First-principles data

When the reaction O-H* + Mo(NtBu)2(NMe2)2 → O-Mo(NtBu)2(NMe2)* + HNMe2 (Mo(NtBu)2(NMe2)2 = bis(tert-butylimido)bis(dimethylamido)molybdenum) at a full inhibitor layer of bis(dimethylamino)dimethylsilane (bound by SiMe2(NMe2)2 + H* → SiC4H12N* + C2H7N; 2.1 per nm²), less one molecule per cell, on amorphous SiO2 with 4.1 OH per nm² (1.45 nm² cell, gas at 10 Pa) is calculated with transition-state theory on optB88-vdW//r²SCAN+rVV10 (remark: not checked against measurements; from a constrained structure, not a true saddle; one patch of a glass that a learned potential made; the reference layer relaxed to a lower form; the slab has a lower form; with estimated vibrations), the base-10 logarithm of the per-site net rate in s⁻¹ at 150 °C, assuming no competing reactions is 1.5, the base-10 logarithm of the per-site net rate in s⁻¹ at 250 °C, assuming no competing reactions is -0.3 and the base-10 logarithm of the per-site net rate in s⁻¹ at 350 °C, assuming no competing reactions is -1.5.

When the reaction APTES → C9H22NO3Si* + H* (by C-H scission; APTES = (3-aminopropyl)triethoxysilane) on bare W(110) (1.13 nm² cell, gas at 10 Pa) is calculated with transition-state theory on rev-vdW-DF2//r²SCAN+rVV10 (remark: this method missed its lab check on sticking probabilities; with estimated vibrations), the base-10 logarithm of the per-site net rate in s⁻¹ at 150 °C, assuming no competing reactions is 4.2, the base-10 logarithm of the per-site net rate in s⁻¹ at 250 °C, assuming no competing reactions is 4.2, the base-10 logarithm of the per-site net rate in s⁻¹ at 350 °C, assuming no competing reactions is 4.2 and the base-10 logarithm of the per-site net rate in s⁻¹ at 450 °C, assuming no competing reactions is 4.1.

When the reaction [CH3O3S]* + Hf(NMe2)4 → NMe2* + [CH3O3S]Hf(NMe2)3* (Hf(NMe2)4 = tetrakis(dimethylamido)hafnium) at a full inhibitor layer of methanesulfonic acid (bound by MeSO3H + OH* → CH3SO3* + H2O; 4.2 per nm²) on amorphous HfO2 with 6.7 OH per 100 Å² of surface (in-plane cell area 1.19 nm², pressure of the gas 10 Pa) is calculated with transition-state theory on rev-vdW-DF2//r²SCAN+rVV10 (remark: not checked against measurements; from a constrained structure, not a true saddle; in the adsorbed product the ligand only bridges to the surface; one patch of a glass that a learned potential made; the constraint may raise the top; the product can fall back, so it assumes a further step that takes 1 s; with estimated vibrations), the base-10 logarithm of the per-site net rate in s⁻¹ at 150 °C, assuming no competing reactions is -34.7, the base-10 logarithm of the per-site net rate in s⁻¹ at 250 °C, assuming no competing reactions is -32.1 and the base-10 logarithm of the per-site net rate in s⁻¹ at 350 °C, assuming no competing reactions is -30.3.

We ran transition-state theory on r²SCAN+rVV10 on the reaction [C5H7O2]* + Hf(OtBu)4 → OtBu* + [C5H7O2]Hf(OtBu)3 (Hf(OtBu)4 = tetrakis(tert-butoxo)hafnium) at a full inhibitor layer of acetylacetone (enol) (bound by Hacac + NH2* → C5H7O2* + NH3; 3.4 per nm²), less one molecule per cell, on a-Si3N4 with an areal density of 4.3 per nm² for NH2 and 4.3 per nm² for NH (in-plane cell area 1.16 nm², pressure of the gas 10 Pa) (remark: not checked against measurements; crowded by its periodic images; from a constrained structure, not a true saddle; its edge-sharing tetrahedra may be unusually reactive; one patch of a glass that a learned potential made; the final products' energy is unknown; the slab has a lower form; with estimated vibrations) and found that its base-10 logarithm of the per-site net rate in s⁻¹ at 150 °C, assuming no competing reactions is -49.5, its base-10 logarithm of the per-site net rate in s⁻¹ at 250 °C, assuming no competing reactions is -41.4 and its base-10 logarithm of the per-site net rate in s⁻¹ at 350 °C, assuming no competing reactions is -35.8.